{"formula": "Y2MgCu3Ge4", "sg": "No. 115", "xc": "DFT (r2SCAN)", "elastic shear modulus [GPa]": 34.4, "E-modulus [GPa]": 92.1, "universal anisotropy index A^U": 0.89}
{"formula": "lanthanum gallium garnet", "sg": "No. 230", "case": "temperature: 300 K", "xc": "DFT (r2SCAN)", "frequency at which the normalised accumulated lattice thermal conductivity reaches 50% [1/cm]": 44, "frequency at which the normalised accumulated lattice thermal conductivity reaches 90% [1/cm]": 94}